macedonite (PbTiO₃), +2% biaxial strain in the (001) plane, other dimensions held by GW (G₀W₀@LDA) → computed minimum vertical band gap 3.698 eV